Simulation summary

[r2SCAN on HSE06 geometries] wurtzite GaN (P63mc), B on Ga's site next to Mg on Ga's site, charge 0, spin 1/2, about C1 symmetry, nucleus: Ga with 4 N at 1.93 to 1.96 Å, 3.5 Å from the atom with the most spin: nuclear quadrupole coupling constant (NQCC) of gallium-69 = 3.77 MHz, N↑ − N↓ in the atom's Voronoi cell = -0.002 electrons